DFT results

Formula; Symmetry; System; Theory; Remark; Result
B-tantalum pentoxide; -; Hf incorporated on the Ta sublattice, chemical potentials referenced to the elemental phases; r²SCAN with HSE06 band edges; not checked against measurements; "formation energy with the Fermi level at midgap -0.51 eV; preferred defect charge q with the electron chemical potential at mid-gap -1 e"
SiCl2I2* → SiClI2* + Cl* on the Si-terminated CoSi2(111) surface; -; -; optB88-vdW//rev-vdW-DF2; not checked against measurements; reaction energy with each species adsorbed separately -0.80 eV
amorphous HfO2 film surface carrying 6.7 fluorine atoms per nm²; -; ligand transfer F* + Zn(CH3)2 → CH3* + ZnF(CH3), which hands CH3 to a top Hf atom (originally bonded to 5 F and 1 O), A = 1.19 nm² per surface cell; r²SCAN+rVV10; "not checked against measurements; one patch of a glass that a learned potential made; the surface is metastable, as it has a lower form"; "pre-reaction adsorption energy, negative for a bound state -1.04 eV; net reaction energy including product desorption, relative to the separated reactants 1.17 eV; ΔE_rxn (separated reactants → adsorbed products, before desorption) 0.00 eV; reaction energy of the product desorption step 1.17 eV"
rhenium cobalt boride ReCoB; Pnma, no. 62; r2SCAN-relaxed structure, b < a < c; HSE06 + Boltzmann transport with a constant mean free path; "the same calculation in r2SCAN missed its lab check; a component's sign depends on the scattering that is assumed; so anisotropic that a polycrystal's value can lie far from the mean"; "low-field ordinary Hall constant at 295 K for a field applied along the a direction (positive if hole-like) -1.88 ×10⁻¹⁰ m³/C; low-field ordinary Hall constant at 295 K for a field applied along the b direction (positive if hole-like) -4.25 ×10⁻¹⁰ m³/C; ordinary Hall coefficient R0 in the low-field limit (T = 295 K, H ∥ c, negative for electrons) 3.36 ×10⁻¹⁰ m³/C; ordinary RH at 295 K (low-field limit, directional average, negative if electron-like) -0.920 ×10⁻¹⁰ m³/C"
hydroxylated α-cristobalite SiO2(101) (single silanols, 4.9 OH/nm²); -; band of the Si-O stretch of O bonded to Hf and Si (one mode per cell) at the reacting site after the step O-H* + Hf(OMe)4 → O-Hf(OMe)3* + MeOH, A_cell = 1.6 nm²; rev-vdW-DF2; "such values missed their lab check in r2SCAN+rVV10; the product may have lower forms"; harmonic vibrational wavenumber ν̃ 1011 1/cm
low-density amorphous structure of InGaZnO4 at 5.24 grams per cubic centimetre; -; O atom (bonded to 1 In, 1 Ga and 2 Zn at 1.96 to 2.19 Å), sample 6, generated by quenching, no defect introduced; LAK on r²SCAN geometries; "such values missed their lab check; a learned potential made the glass"; C_Q (e²qQ/h) of ¹⁷O -1.69 MHz
tetragonal yttrium disilicide; -; relaxed using the r2SCAN functional; DFT-PBEsol; -; "ρλ along the a axis at constant λ 13.3 ×10⁻¹⁶ Ω m²; (ρ₀λ)_c, constant mean free path 10.5 ×10⁻¹⁶ Ω m²; ρ0λ from the directionally averaged conductivity in the constant-mean-free-path approximation 12.2 ×10⁻¹⁶ Ω m²"
the second intermediate in the aqueous cleavage of the Si-N bond of Si(NH2)2(OH)-NHSiH3 (a cluster model of silicon nitride) by HF with HCl; -; "3 further explicit waters, etchant at 1 mol/L, its parts already together, associative path; at this point: adduct"; ωB97M-V/SMD//B3LYP-D4; -; "Si-N Wiberg bond order (bond to the leaving group) 0.67; central Si atomic charge (IAO) 1.81 e; IAO partial charge of the leaving nitrogen atom -1.20 e; Si–F Wiberg index for the newly created bond 0.49"
amorphous TiO2 with 4.1 OH per nm²; -; reaction Hf(NO3)4 → Hf(NO3)3* + NO3*, 1.46 nm² cell, gas at 10 Pa; transition-state theory on ωB97M-V//r²SCAN+rVV10; "r2SCAN+rVV10 missed its lab check on sticking probabilities; a lower path may exist; one patch of a glass that a learned potential made; the product can fall back, so it assumes a further step that takes 1 s"; "common logarithm of the net per-site reaction rate in s⁻¹ at 150 °C, competition from other reactions ignored -1.9; common logarithm of the net per-site reaction rate in s⁻¹ at 250 °C, competition from other reactions ignored -1.7; common logarithm of the net per-site reaction rate in s⁻¹ at 350 °C, competition from other reactions ignored -3.4; common logarithm of the net per-site reaction rate in s⁻¹ at 450 °C, competition from other reactions ignored -5.2"
short-circuited SrRuO3/BaTiO3/SrRuO3 (001) capacitor with a tetragonal P4mm film and RuO2-terminated electrodes; -; 17 cation planes thick, ending in BaO, cubic perovskite SrRuO3 strained to fit the film, abrupt single-domain model, with Pb in place of all the outermost cations at its top interface, at the top electrode; LDA on r²SCAN+rVV10 geometries; "the same calculation in r2SCAN+rVV10 missed its lab check; sensitive to spin; a band edge may be pinned at the Fermi level; a band edge is near the Fermi level in r2SCAN+rVV10, so carriers may spill into the film; includes any change in the interface's bonding"; Φn(P away from electrode) − Φn(P toward electrode) 0.53 eV
substitutional W_Zr defect at the (010) 180° domain wall of Pca2_1 ZrO2; -; defect at (0, 0, 0) of the nonpolar prototype cell, charge state +2, one per 54 Å² of a Pbca-type wall that reverses the tetragonal pattern, keeps polar-layer registry and moves with O crossing the cation plane; r²SCAN+rVV10; "not checked against measurements; uncorrected for its images' field, which can attract the wall"; "energy barrier for the DW to step through the point defect, easy direction of motion 0.818 eV; ΔE‡ of the domain-wall step through the defect, harder direction 0.841 eV; Ea for domain-wall motion past the defect (overall, easy direction) 0.919 eV; overall migration barrier of the domain wall past the defect in the harder direction 0.920 eV"
MoHF4* → MoF4* + H* on Mo(110); -; -; RPBE//rev-vdW-DF2; this method puts whole depositions too far uphill; reaction energy with each species adsorbed separately -0.40 eV
reaction CuI* → Cu* + I* on Al-terminated θ-CuAl2(001) precovered with 10.9 Al per nm²; -; lateral cell area: 1.46 nm²; harmonic transition-state theory on rev-vdW-DF2; "this method missed its lab check on clean surfaces' barriers; an adsorbed state may be short-lived; it may split as it lands; the saddle has no imaginary mode on a rigid slab"; "log10 kf(200 °C) in s⁻¹ 10.5; log10 kf(300 °C) in s⁻¹ 10.8; log10 kf(400 °C) in s⁻¹ 11.1"
adsorbate-free Ru(0001) surface; -; ordered monolayer of the sulfonic acid C4H10O3S (R-SO3H → RSO3* + ½ H2, R = butyl), 3.17 molecules/nm², 1 per cell; BEEF-vdW on rev-vdW-DF2 geometries; not checked against measurements; "SAM formation energy per molecule vs the unfunctionalized surface and gas-phase precursor (negative if exothermic) -1.54 eV; φ (uncoated substrate) 5.23 eV"
H-terminated Si(001)-(2×1) except at the reaction site; -; reaction Cl* + H* → HCl(g) (recombinative desorption) at the two atoms of one dimer (Si-Cl and C-H), lateral cell area of 2.36 nm²; RPBE//r²SCAN+rVV10; "r2SCAN+rVV10 missed its lab check on barriers; a lower path may exist"; "reaction barrier 2.68 eV; reverse reaction barrier relative to the adsorbed product state 0.04 eV; energetic span of the reaction path, desorption included (largest rise from any state to a later one) 2.70 eV"
amorphous multicomponent oxide with In, Ga and Zn cations in a mole ratio of 1:3:6; -; "O atom (neighbours Ga at 1.82 Å (which has 4 O), Zn at 1.95 Å (4 O), Zn at 1.99 Å (4 O); 2.77 Å from the defect) at an O vacancy (charge +2; the missing O was bonded to 1 In, 2 Ga and 1 Zn; nearest metals Zn at 2.3 Å, In at 2.6 Å, Ga at 2.8 Å, Ga at 2.9 Å and Ga at 3.1 Å), broadening width 1 eV, energies corrected to reproduce the experimental peak in ZnO"; r²SCAN with a full core hole; "such values missed their lab check; a learned potential made the glass"; "leading-edge position of the O K-edge XAS at σ_abs = 0.25 Mb 531.89 eV; normalized first moment of the O K-edge XAS spectrum over 528–548 eV 538.33 eV; O K-edge XAS peak position (1st of 2 peaks) 534.6 eV; photon energy of O K-edge absorption peak 2 of 2 543.4 eV"
single substitutional Br impurity in the surface plane of Cu(111); -; Br does not stay on-site when relaxed; RPBE on rescaled rev-vdW-DF2 geometries; the same calculation in rev-vdW-DF2 missed its lab check on pure metals; "substitution energy ΔE_sub (Br source: HBr gas minus 0.5 H2, Cu sink: solid Cu) -0.48 eV; energy of the impurity at this site relative to the same kind of site 4.1 Å deep (negative means more stable here) -3.15 eV"
amorphous multicomponent oxide with In, Ga and Zn cations in a mole ratio of 4:1:1; -; O atom (bonded to 1 In, 2 Ga and 1 Zn at 1.90 to 2.17 Å), sample 4, generated by quenching, no defect introduced; HSE06 on r²SCAN geometries; "such values missed their lab check; a learned potential made the glass"; C_Q (e²qQ/h) of ¹⁷O 3.29 MHz
unfunctionalized (10-10) face of ZnO in the wurtzite structure; -; "C atom (in C2H6N; bonded to 3 H and N; C-N 1.42 Å) of the adsorbed product of the step Hf(NMe2)4 → Hf(NMe2)3* + NMe2*, θ = 0.75 nm⁻²"; HSE06 ΔSCF on r²SCAN+rVV10 geometries; "not checked against measurements; the product may have lower forms"; C 1s XPS peak shift in binding energy, with C bonded to 3 H and one N in vapor-phase Hf(NMe2)4 set to zero -0.63 eV
gas-phase reaction AlH3(NMe3) → AlH(NMe3) + H2; -; -; transition-state theory on CCSD(T)//PBE0-D3(BJ); not checked against measurements; "log10(k∞/s⁻¹) at 200 °C -16.0; log10(k∞/s⁻¹) at 300 °C -10.7; log10(k∞/s⁻¹) at 400 °C -7.1"
single gas-phase pair of neutral Nb and Xe atoms; -; lowest-lying electronic state obtained; scalar-relativistic r²SCAN; -; "E_HOMO at R = 0.8 Å -2.92 eV; E_HOMO at R = 0.9 Å -3.81 eV; E_HOMO at R = 1 Å -4.17 eV; E_HOMO at R = 1.1 Å -4.28 eV; E_HOMO at R = 1.2 Å -3.89 eV; E_HOMO at R = 1.3 Å -4.10 eV"
amorphous multicomponent oxide with In, Ga and Zn cations in a mole ratio of 2:1:2; -; Ga atom (bonded to 4 O at 1.81 to 1.95 Å), sample 4, generated by quenching, no defect introduced; DFT-r2SCAN; "such values missed their lab check; a learned potential made the glass"; "⁷¹Ga QCC (C_Q) 21.4 MHz; EFG tensor asymmetry 0.37"
Si0.5Ge0.5(100)-p(2×2) (clean, buckled dimers); -; one impact of a neutral 25 eV Ar atom, incident along the normal, aimed at a point 0.1 Å from the middle of the widest gap between the top atoms, on a line that passes 0.51 Å from Ge 2.9 Å below the top and 1.52 Å from Ge 4.3 Å below the top, slab at 0 K, at the moment of the greatest force on the projectile; r²SCAN molecular dynamics; one trajectory, not a mean; "force F exerted on the projectile 31.2 eV/Å; instantaneous distance of the projectile from the nearest germanium atom 1.64 Å; projectile position along the inward surface normal, with the highest host atom as zero 1.58 Å; projectile KE 5.19 eV"
amorphous multicomponent oxide with In, Ga and Zn cations in a mole ratio of 10:1:1; -; "In atom (bonded to 6 O; 3.82 Å from the defect) at an O vacancy holding two H (charge 0; as two H on metals; the missing O was bonded to 3 In and 1 Zn; nearest metals In at 2.1 Å, In at 2.2 Å, Zn at 2.3 Å, In at 3.1 Å and In at 3.2 Å)"; HSE06 on r²SCAN geometries; "such values missed their lab check, which had only other elements; a learned potential made the glass"; ¹¹⁵In nuclear quadrupole coupling constant (C_Q) -234 MHz